MACE-MPA-0 (machine-learned potential) run on RhTi2Si2 (P4/mbm, No. 127) finished: lowest zone-centre optic mode frequency (negative when imaginary) = 84.18 1/cm
HSE12+SOC run on MgBa2F6 (10-10) surface (P-3m1, No. 164), 9.9-Å-thick slab finished: VBM depth below vacuum = 7.73 eV
r2SCAN+rVV10 run on Ni2CaP4 (100) surface (Fddd, No. 70), 3.8-Å-thick slab finished: workfunction = 4.46 eV
r2SCAN run on Na3TaS4 (I-42m), Ca substituting for Na (site 1 of 2), 1 in 15 finished: net spin magnetisation per cell = 1 μB, maximum site-projected spin moment = 0.126 μB
r2SCAN+D3(BJ) run on Fe8S4Te3Se (I4mm, No. 107) finished: DOS within ~0.4 eV of E_F = 0.682 states/eV per atom, mixing enthalpy with respect to P4mm Fe2SSe and P4mm Fe2STe = 1.229 meV atom⁻¹
HSE12s run on carbon nitride imide (HC2N3), (110) slab, 7.7-Å-thick slab finished: electron affinity = 2.97 eV
r2SCAN run on GaNbTiC (P-6m2, No. 187) finished: unit cell dimension a = 3.084 Å, lattice constant c = 13.54 Å
HSE06 run on AgS2 (Pa-3, No. 205), point defect V(S)×, 24-atom cell, S-rich growth conditions (remark: doubtful: it includes the strain energy of another functional's geometry) finished: defect formation enthalpy ΔH_f = 0.99 eV
r2SCAN run on AlNaPH (P6_3mc, No. 186), point defect O(i)×, 72-atom host supercell finished: calculated maximum bandgap in the neighbourhood of the Fermi energy = 2.807 eV, calculated gap between the highest occupied and lowest unoccupied levels = 2.807 eV
HSE06 run on GaAgPt2 (P4/mmm, No. 123), point defect Si(Ga), sublattice concentration 1/8 finished: DOS within ~0.4 eV of E_F = 0.205 states/eV per atom
r2SCAN run on Al6Cu2RuCo3 (I4mm, No. 107) finished: mass per unit volume = 6.448 g/cm³, mean nearest-neighbour distance = 2.486 Å, unit cell dimension a = 4.065 Å, lattice constant c = 17.67 Å, mean bond length at the Ru site for 14-fold coordination = 2.668 Å, mean bond length at the Co site for 14-fold coordination = 2.657 Å
r2SCAN run on PtCo4Fe (P6/mmm, No. 191) finished: compression modulus = 200 GPa